DFT results

With HSE06@PBE, we obtain for GeBi3SbTe7 (P3m1, no. 156) (-1.5% biaxial strain parallel to (0001)) a calculated bandgap energy of 0.67 eV.

Calculations on TaSbO5 (I4mm, no. 107) with PBEsol yield a calculated bandgap energy of 1.50 eV.

With LDA+U, we obtain for AlVO2Se2 (P-6m2, no. 187) (under 6 GPa pressure) a calculated bandgap energy of 0.00 eV.

In the lab, unstrained NaBr (Fm-3m) shows a band gap of 7.7 eV (single crystal). Calculations on NaBr (Pm-3m, no. 221) (using the NaCl cell parameters) with PBE yield a calculated bandgap energy of 3.39 eV.

Calculations on GdPd2P2 (I4/mmm, no. 139) (using the CaPd2P2 cell parameters) with PBE yield a calculated bandgap energy of 0.00 eV.

Calculations on ZnCdGaAl3O8 (R3m) (+1.5% biaxial strain in the (0001) plane) with LDA yield a calculated bandgap energy of 2.75 eV.

Calculations on Pb2HfZrO6 (I4mm, no. 107) (-2% biaxial strain parallel to (110)) with PW91 yield a calculated bandgap energy of 2.19 eV.

Calculations on beta-Fe2PO5 (I41/amd) (+2% biaxial strain in the (001) plane) with PBEsol yield a calculated bandgap energy of 0.00 eV.

With LDA, we obtain for Al5InSb6 (P31m, no. 157) (+2% biaxial strain parallel to (0001)) a calculated bandgap energy of 0.55 eV.

Calculations on Sn2CSi5 (Cmm2, no. 35) (under 4 GPa pressure) with r²SCAN yield a calculated bandgap energy of 0.00 eV.

With revPBE, we obtain for BaHfO2S (P4/mmm, no. 123) a calculated bandgap energy of 2.18 eV.

When unstrained RuTi (B2, Pm-3m) is measured, the band gap is 0 eV (a metal, no gap). With PBE+SOC, we obtain for RuTi (Pm-3m, no. 221) (using the RuZr cell parameters) a calculated bandgap energy of 0.00 eV.

Calculations on BiSbSTe2 (R3m) (+2% biaxial strain in the (0001) plane) with PBE0@PBE yield a calculated bandgap energy of 1.14 eV.

Calculations on Na2TaAsO6 (R-3, no. 148) with PBEsol yield a calculated bandgap energy of 2.31 eV.

Calculations on GaAl2PAs2 (P3m1, no. 156) (+0.75% biaxial strain parallel to (0001)) with HSE06@PBE yield a calculated bandgap energy of 1.73 eV.

Calculations on Mg2LaTe3F (P-6m2, no. 187) with PBE0@PBE yield a calculated bandgap energy of 3.34 eV.

In the lab, unstrained KI (Fm-3m) shows a band gap of 6.3 eV. Calculations on KI (Fm-3m, no. 225) (-0.5% uniaxial strain parallel to [110]) with HSE06@PBE yield a calculated bandgap energy of 4.90 eV.

Calculations on SnSi3O8 (Cmmm) (on the lattice of SnGe3O8) with GLLB-SC yield a calculated bandgap energy of 3.77 eV.

Calculations on AlGaF6 (R-3) with GW (G0W0 from PBE) yield a calculated bandgap energy of 10.19 eV.

In the lab, ZrSiO4 (amorphous) shows a band gap of 6.0 eV. With GW (G0W0 from PBE), we obtain for ZrSiO4 (Cmmm, no. 65) a calculated bandgap energy of 3.13 eV.

With PBEsol, we obtain for AgCuIn2 (Pmmm, no. 47) a calculated bandgap energy of 0.00 eV.

As measured, YN (Fm-3m) has a band gap of 1.5 eV. Calculations on B1 YN with HSE06 yield a calculated bandgap energy of 1.07 eV.

With PBE, we obtain for Pd2Se3S (Pc, no. 7) (under 2 GPa pressure) a calculated bandgap energy of 0.00 eV.

Calculations on GaAlSb2 (P-4m2) with HSE06@PBE yield a calculated bandgap energy of 1.10 eV.